Computed values

* ordered BePbP1.5Sb0.5 (space group #5): optB88-vdW electronic DOS in a window of about ±0.2 eV centered on the Fermi energy 0.062 states/eV per atom
* Al3As2Sb (space group I-4m2): HSE06 hybrid DFT (remark: without LO-TO splitting) highest-frequency Γ mode without LO–TO splitting 378 cm-1
* MgHg2Te3 (space group #44): r2SCAN meta-GGA harmonic mean of the directional hole effective masses 0.162 m_0
* InGa2AsBi2 (space group I-4m2): r2SCAN meta-GGA calculated density 6.732 g/cm³, average nearest-neighbour interatomic distance 2.669 angstrom, a 4.408 angstrom, lattice parameter c 18.97 angstrom, ⟨dNN⟩ (Bi site, 4-fold coordination) 2.793 angstrom